{"formula": "In(NH3)2F3", "sg": "C2/m", "xc": "r²SCAN+rVV10", "E_form [eV per atom]": -1.3}
{"formula": "monoclinic RbGeS2", "sg": "C2/m", "xc": "r²SCAN+rVV10", "E_form [eV per atom]": -0.9}
{"formula": "MgCuAs", "sg": "P4/nmm", "xc": "r²SCAN", "E_form [eV per atom]": -0.4}
{"formula": "orthorhombic MgZn", "sg": "Pmma", "xc": "r²SCAN", "E_form [eV per atom]": -0.1, "measured": "MgZn (phase not stated): formation enthalpy -17.6 kJ/mol"}
{"formula": "tetragonal Tl4SrV2O8", "sg": "I4_1/a", "xc": "r²SCAN+rVV10", "E_form [eV per atom]": -2.1}
{"formula": "YZrNbN3", "sg": "R3m", "xc": "r²SCAN+rVV10", "E_form [eV per atom]": -1.7}
{"formula": "trigonal AgCdAl8", "sg": "P-3m1", "xc": "r²SCAN", "E_form [eV per atom]": 0.0}
{"formula": "Ba(BH4)Br", "sg": "R3m", "xc": "r²SCAN+rVV10", "E_form [eV per atom]": -0.9}